{"compound": "GaSc3B2N6", "space_group": "Cm", "method": "PET-OMAD-S (machine-learned potential)", "volume [Å³/atom]": 11.2}
{"compound": "(010) MoPt2-type VPt2 surface", "space_group": "Immm", "system": "3.8 Å film", "method": "MEAM (force field)", "surface energy [J/m2]": 3.13}
{"compound": "(100) InAl2PAs2 surface", "space_group": "Imm2", "system": "4.1 Å film", "method": "DFT (PBE)", "ionization potential [eV]": 5.54}
{"compound": "boron nitride", "system": "C(N) center in a sheet, 11.1% C", "method": "DFT (PBEsol)", "ionization potential [eV]": 5.52}
{"compound": "wurtzite InAs", "space_group": "P63mc", "system": "(10-10) surface, 14.9 Å film", "experimental value": "InAs (F-43m): ionisation energy 5.31 eV (photothreshold)", "method": "DFT (PBEsol)", "ionization potential [eV]": 4.86}
{"compound": "ordered Sn0.2Ge0.4Si0.4", "space_group": "Cm", "method": "MS2", "density of states within about 0.4 eV of the Fermi level [states/eV per atom]": 0.078}
{"compound": "SnPb3SSe2Te", "space_group": "Pmmm", "method": "DFT (LDA)", "remark": "doubtful", "shear modulus (Hill average) [GPa]": 32.23, "Young's modulus (Hill average) [GPa]": 81.47, "Poisson's ratio (Hill average)": 0.264, "longitudinal speed of sound in a polycrystal [km/s]": 3.529, "transverse speed of sound in a polycrystal [km/s]": 1.998, "elastic Debye temperature [K]": 220.0}
{"compound": "WPBr", "system": "freestanding sheet", "method": "DFT (r2SCAN)", "remark": "doubtful", "electron affinity [eV]": 2.80}
{"compound": "GaAlNAs", "space_group": "R3m", "method": "DFT (PBEsol)", "formation energy [eV/atom]": -0.36}
{"compound": "Hf3VSe8", "system": "sheet", "method": "optB88-vdW", "remark": "doubtful", "density of states within about 0.4 eV of the Fermi level [states/eV per atom]": 0.420}
{"compound": "Sn3Ge4SiC2", "space_group": "Cm", "method": "DFT (PBE)", "formation energy [eV/atom]": 0.46}
{"compound": "AlB5N6", "space_group": "Cm", "system": "freestanding sheet, 1 layer", "method": "rev-vdW-DF2", "remark": "doubtful", "electron affinity [eV]": 2.53}